Simulation summary

According to DFT-HSE06, ferruccite (sodium tetrafluoroborate) has an optical dielectric constant of 1.73, a refraction index of 1.31, a n_max − n_min of 0.007, a below-bandgap Fresnel reflectance of 0.018 and a clamped-ion polarisability of 3.25 Å³ per formula unit. When it is measured, the refractive index is 1.3012 (orthorhombic, at 589 nm, middle principal value).
According to HSE06 + spin-orbit coupling, electron transport in RbTlO2 (R-3m, rhombohedral) has a S (300 K, doping 1e+18 cm⁻³) of -342 μV K⁻¹, a S (300 K, doping 1e+19 cm⁻³) of -159 μV K⁻¹ and a S (300 K, doping 1e+20 cm⁻³) of -44 μV K⁻¹.
According to DFT-r2SCAN, Ti2Ni2GaBi (I-42d, tetragonal) (at T = 600 K) has a third-order anharmonic force in classically sampled thermal configurations as a percent of the harmonic force of 20, a Γ_4ph as a percentage of Γ_total for heat-carrying phonons of 5 and a percentage of lattice thermal conductivity from wave-like tunnelling of 5.
At the r2SCAN + spin-orbit coupling level, p-type carriers in ZnScGaO4 (R3m, rhombohedral) shows a S (300 K, doping 1e+18 cm⁻³) of 668 μV K⁻¹, a S (300 K, doping 1e+19 cm⁻³) of 470 μV K⁻¹, a S (300 K, doping 1e+20 cm⁻³) of 276 μV K⁻¹ and a S (300 K, doping 1e+21 cm⁻³) of 101 μV K⁻¹.
At the DFT-r2SCAN level, alpha-cadmium diphosphide shows a largest linear electro-optic coefficient of 1.80 pm/V, a largest EO figure of merit n³r of 48.4 pm/V and a max. EO figure of merit n³r/ε_r (ε_r parallel to the field) of 4.46 pm/V.
At the DFT-r2SCAN level, NaGdGeO4 (Pnma) shows a dν/dP of the highest-wavenumber mode of 4.6 cm-1/GPa, a Grüneisen parameter of the highest-frequency mode of 0.51, a smallest Gruneisen parameter of phonon modes at 50 cm-1 and above of -0.3 and a bulk modulus of elasticity of 92 GPa.
According to DFT-r2SCAN, CuAuF4 (P-1, triclinic) (at T = 300 K) has a 50% thermal conductivity accumulation frequency of 42 cm^-1 and a 90% thermal conductivity accumulation frequency of 169 cm^-1.
According to HSE06 + spin-orbit coupling, Ba2Cu2HfSe5 (C2/m) has an equilibrium electron-hole pair density of the undoped crystal at 600 K of 5.7e+16 per cm³ and an equilibrium electron-hole pair density of the undoped crystal at 900 K of 1.2e+18 per cm³.